DFT results

rhombohedral In3Ga5P2As6 in R3m, at 3 GPa by DFT-r2SCAN → lowest zone-center optical phonon frequency (negative if imaginary) 26.35 cm^-1
orthorhombic SrGaAlTeSe3 in Aem2, on the lattice of SrInAlTeSe3 by DFT-PBEsol → lowest zone-center optical phonon frequency (negative if imaginary) 43.67 cm^-1, one-third of the trace of the high-frequency dielectric tensor 6.817, long-wavelength index of refraction (isotropic average) 2.611